Simulation summary

TiW₂C₂ (titanium tungsten carbide) (space group Immm) by r2SCAN meta-GGA → density of states within about 0.2 eV of the Fermi level 0.403 states/eV per atom
MgAu2Al (space group Fm-3m) by HSE06 hybrid DFT → density of states within about 0.2 eV of the Fermi level 0.211 states/eV per atom, mean Fermi velocity 16.13 10⁵ m/s
Ta₂Nb₂CN (space group Imm2) by HSE12s → density of states within about 0.2 eV of the Fermi level 0.663 states/eV per atom
D019 Ti₃In by rSCAN → density of states within about 0.2 eV of the Fermi level 0.888 states/eV per atom
Mg-Nb-Ti compound MgNb₂Ti (space group P4/mmm), at the lattice parameters of MgZr₂Ti by r2SCAN-L → density of states within about 0.2 eV of the Fermi level 1.513 states/eV per atom, mean Fermi velocity 1.891 10⁵ m/s
CuSnS₃ (copper tin sulfide) (space group R3̄) by r2SCAN+D3(BJ) → density of states within about 0.2 eV of the Fermi level 0.646 states/eV per atom
Mg-Pt-In compound MgPt₂In (space group I4/mmm) by DFT (PBEsol) → density of states within about 0.2 eV of the Fermi level 0.231 states/eV per atom, mean Fermi velocity 10.61 10⁵ m/s, shear modulus (Hill average) 63.02 GPa, Young's modulus (Hill average) 166.8 GPa, elastic constant C11 219.3 GPa, elastic constant C12 112.7 GPa
Ag-Cu-Al compound AgCuAl (space group Fmmm) by r2SCAN meta-GGA → density of states within about 0.2 eV of the Fermi level 0.304 states/eV per atom, Drude plasma energy (mean over directions) 7.178 eV, resistivity times mean free path, ρλ (mean over directions) 9.993 10⁻¹⁶ Ω m²
L12 Ni₃Sn (space group Pm3̄m) by WC → density of states within about 0.2 eV of the Fermi level 0.696 states/eV per atom, mean Fermi velocity 1.469 10⁵ m/s
TiMo₃CN (space group Imm2) by SCAN → density of states within about 0.2 eV of the Fermi level 0.456 states/eV per atom
Hf₂MoC₃ (hafnium molybdenum carbide) (space group P3̄m1) by WC → density of states within about 0.2 eV of the Fermi level 0.240 states/eV per atom
YGaH6 (space group R-3m), +2% biaxial strain in the (0001) plane by HSE06 hybrid DFT → density of states within about 0.2 eV of the Fermi level 0.042 states/eV per atom, energy relative to the unstrained cell 3.612 meV/atom, mean in-plane stress, positive in tension 3.323 GPa
RbSi (space group P3m1) by DFT-LDA → density of states within about 0.2 eV of the Fermi level 0.402 states/eV per atom
Ta2Se (space group P4/nmm), +3% biaxial strain in the (001) plane by vdW-DF → density of states within about 0.2 eV of the Fermi level 0.575 states/eV per atom, energy relative to the unstrained cell 29.82 meV/atom, mean in-plane stress, positive in tension 7.643 GPa
LaTiBN (space group P4/nmm), on the lattice of LaRuBN by DFT-LDA → density of states within about 0.2 eV of the Fermi level 0.956 states/eV per atom
orthorhombic PdSi, biaxial ε_∥ = -3%, (001) plane by DFT-LDA → density of states within about 0.2 eV of the Fermi level 0.279 states/eV per atom, energy relative to the unstrained cell 19.96 meV/atom, mean in-plane stress, positive in tension -7.516 GPa
HfCo2Cu (space group P4/mmm), on the lattice of HfRh2Cu by TPSS → density of states within about 0.2 eV of the Fermi level 0.662 states/eV per atom, mean Fermi velocity 2.133 10⁵ m/s, spin polarisation near the Fermi level -86.76 %, largest spin moment on one atom 0.622 μB
HgCd₂Sn₂Te₅ (mercury cadmium tin telluride) (space group Imm2) by HSE06 hybrid DFT (remark: doubtful) → density of states within about 0.2 eV of the Fermi level 0.211 states/eV per atom
Sb₄AlNAs₄ (space group I4̄), uniaxial strain ε = +1% along [110] by r2SCAN meta-GGA → density of states within about 0.2 eV of the Fermi level 0.071 states/eV per atom, energy relative to the unstrained cell 0.290 meV/atom, uniaxial stress, positive in tension 0.380 GPa
MgTiCuZn (space group F-43m), at 5 GPa by HSE06 hybrid DFT → density of states within about 0.2 eV of the Fermi level 0.403 states/eV per atom, mean Fermi velocity 5.641 10⁵ m/s
Ta3Cr (space group Immm) by DFT (PBEsol) → density of states within about 0.2 eV of the Fermi level 0.981 states/eV per atom, mean Fermi velocity 4.317 10⁵ m/s
Hf-Ti-Mo-Co compound HfTiMoCo (space group P4mm) by WC → density of states within about 0.2 eV of the Fermi level 0.951 states/eV per atom, mean Fermi velocity 3.005 10⁵ m/s, spin polarisation near the Fermi level -8.51 %, largest spin moment on one atom 0.434 μB
Y-Pd compound YPd₇ (space group Fm3̄m) by SG4 → density of states within about 0.2 eV of the Fermi level 1.114 states/eV per atom, shear modulus (Hill average) 56.01 GPa, Young's modulus (Hill average) 151.4 GPa, elastic constant C11 210.0 GPa, elastic constant C12 150.8 GPa, elastic constant C44 85.75 GPa
TiGe (titanium germanide) (space group P6₃/mmc) by r2SCAN meta-GGA → density of states within about 0.2 eV of the Fermi level 0.388 states/eV per atom, mean Fermi velocity 3.887 10⁵ m/s
Ca2La4Mn2ON (space group I4/mmm) by PBEsol+SOC → density of states within about 0.2 eV of the Fermi level 1.104 states/eV per atom, largest spin moment on one atom 3.944 μB, largest orbital moment on one atom, in size 0.011 μB
Al₅N₂As₃ (space group Cm) by AM05 → density of states within about 0.2 eV of the Fermi level 0.047 states/eV per atom
Nd₃BaN (neodymium barium nitride) (space group Pm3̄m) by PBEsol+U → density of states within about 0.2 eV of the Fermi level 0.962 states/eV per atom, spin polarisation near the Fermi level 12.12 %, largest spin moment on one atom 2.940 μB
Sr-Ta-Ir compound SrTaIr (space group P4/nmm) by MS-B86bl → density of states within about 0.2 eV of the Fermi level 0.665 states/eV per atom
MoZn2Al (space group P4/mmm) by OFR2 → density of states within about 0.2 eV of the Fermi level 0.614 states/eV per atom, mean Fermi velocity 3.478 10⁵ m/s
Ag-In-Sn compound AgInSn (space group Cm) by HSE06 hybrid DFT → density of states within about 0.2 eV of the Fermi level 0.333 states/eV per atom, mean Fermi velocity 12.69 10⁵ m/s
InCuSb₂ (indium copper antimonide) (space group Cmmm) by TM → density of states within about 0.2 eV of the Fermi level 0.455 states/eV per atom
HfTaNbC₃ (hafnium tantalum niobium carbide) (space group Imm2), uniaxial strain ε = -1% along [100] by r2SCAN+D3(BJ) → density of states within about 0.2 eV of the Fermi level 0.283 states/eV per atom